Simulation summary

Q: What does LAK give for W2B3 in Imm2 (+1% biaxial strain in the (100) plane, other dimensions held)?
A: The density of electronic states g(E) within roughly 0.2 eV on either side of the Fermi level is 0.256 states/eV per atom.

Task: estimate the r2SCAN result for Co2TiSi2 in I4/mmm.
Answer: mass per unit volume 5.868 g/cm3, mean nearest-neighbour distance 2.321 Å, lattice parameter a 3.627 Å, c 9.549 Å and ⟨d⟩ from the Ti site to its 16 NNs 2.903 Å

Q: What does PET-OMat-S (machine-learned potential) give for LaNiSn2 in Cmcm (+1.6% biaxial strain in the (001) plane)?
A: The average volume per atom is 24.3 A^3/atom.

Q: What does SCAN give for Cd3SnS3Te in Amm2?
A: The density of electronic states g(E) within roughly 0.2 eV on either side of the Fermi level is 0.111 states/eV per atom.

Task: estimate the r2SCAN result for FeAu2In in Pmmm (ε_[100] = +3%, uniaxial).
Answer: density of electronic states g(E) within roughly 0.4 eV on either side of the Fermi level 0.523 states/eV per atom, largest single-site spin moment (m_max) 3.105 μB, strain energy 2.698 meV/atom and uniaxial tensile stress (negative in compression) 2.053 GPa

Task: estimate the r2SCAN result for HfTiPd2Ni2Al2 in Pmn21.
Answer: distance from Al to its farthest first-shell neighbor 3.094 Å

Q: What does HSE06 give for Ca4ZnCu5In2 in Amm2 (remark: doubtful: it includes the strain energy of another functional's geometry)?
A: The ΔEf is -0.21 eV per atom.

Q: What does HSE06+D3 give for C18H16N2O4 in P-1 (-1% (100) biaxial strain)?
A: The calculated direct band gap is 3.654 eV and the orientationally averaged effective hole mass (harmonic average) is 3.706 mₑ.

Q: What does DD-r2SCANH give for InScB2N4 in I-42m (on the lattice of InGaB2N4)?
A: The calculated energy gap is 3.36 eV.

Q: What does PBEsol give for Cu2CdSiSe2Te2 in C2 (ε_[001] = -2%, uniaxial)?
A: The calculated direct band gap is 0.327 eV.

Q: What does optB86b-vdW give for Mg2LaInSi in I4mm?
A: The density of electronic states g(E) within roughly 0.2 eV on either side of the Fermi level is 0.597 states/eV per atom.

Task: estimate the HSE06 result for W3Mo3Ni2 in P4mm.
Answer: wavenumber of the lowest-lying optical phonon at the Brillouin zone centre (negative if imaginary) 117.5 cm^-1

Q: What does PET-OMat-S (machine-learned potential) give for HfMnRhNi in F-43m?
A: The average volume per atom is 15.1 A^3/atom.

Task: estimate the HSE06 result for GdKSe2 in R-3m.
Answer: calculated energy gap 2.55 eV

Q: What does HSE06 give for Ru2MoNiAl4 in P4mm?
A: The density of electronic states g(E) within roughly 0.2 eV on either side of the Fermi level is 0.370 states/eV per atom.

Q: What does PBEsol+D3(BJ) give for SrAg4Ge3 in P4/mmm?
A: The density of electronic states g(E) within roughly 0.2 eV on either side of the Fermi level is 0.370 states/eV per atom.